Calculated properties

crystal; space group; system; theory; remark; top zone-centre optical mode [cm⁻¹]
In3CuLa4; Pmm2; -; MACE-MPA-0 (machine-learned potential); without LO-TO splitting; 143
CaAsPN4; Cc; -; r²SCAN; without LO-TO splitting; 1058
Zn2Cd2S3Se; Pmm2; -; r²SCAN; without LO-TO splitting; 309
CuAgAu; I4mm; -; EAM (force field); without LO-TO splitting; 183
AuAgY2Te; P-6m2; -; HSE06; without LO-TO splitting; 193
Pd2Nb3; I4/mmm; -; HSEsol; without LO-TO splitting; 249
AgSnF6; P-1; -; HSE06; without LO-TO splitting; 607
Pt5Ag; P4/mmm; -; vdW-DF-C09; without LO-TO splitting; 195
NiPtMo2; I4/mmm; -; PET-OMat-S (machine-learned potential); without LO-TO splitting; 221
Au3W2Nb; P4/mmm; -; PET-OMat-S (machine-learned potential); without LO-TO splitting; 179
LaPtZn; P-6m2; -; HSE06; without LO-TO splitting; 190
Al2CoY; Cmcm; uniaxial [100] strain of +0.5%; PET-OMat-S (machine-learned potential); without LO-TO splitting; 336